formula, case, method, remark, result
dissociation of adsorbed SiCl2F2 into adsorbed SiClF2 and Cl on Ni/Si-terminated NiSi(010) (b < a < c setting), -, RPBE//rev-vdW-DF2, not checked against measurements, ΔE of reaction with adsorbates at infinite separation -0.68 eV
InGaZnO4 glass, "reaction Ga-O + H2O → Ga-OH + H-O of one molecule with one Ga-O bond, lowest found in a search over such bonds", r2SCAN on r2SCAN+rVV10 geometries, the same calculation in r2SCAN+rVV10 missed its lab check on reaction energies; a learned potential made the glass; the search is unsure in glasses with a metal; the attacked bond doesn't fully break, "ΔrE relative to the infinitely separated molecule and glass, negative if exoergic -0.58 eV"
SiH2Cl2* → SiHCl2* + H* step on CsCl-type RuSi(110) with Ru/Si termination and 16.5 Ru atoms nm⁻² of precoverage, 0.97 nm² cell, optB88-vdW//rev-vdW-DF2, not checked against measurements; the program warned about an electronic state; an adsorbed state may be short-lived; it may split as it lands; the surface itself rearranges, ΔE of reaction with adsorbates at infinite separation -1.95 eV
β-phase ZrF4(-111), "ligand transfer F* + In(CH3)3 → CH3* + InF(CH3)2, which hands CH3 to a top Zr atom (originally bonded to 6 F), 1.80 nm² cell", ωB97M-V//r2SCAN+rVV10, not checked against measurements, "reaction energy ΔE = E(separated products) − E(separated reactants) 1.19 eV; ΔE from separated reactants to adsorbed products, prior to desorption -0.96 eV; energy of the desorbed gaseous product relative to its adsorbed state 2.15 eV"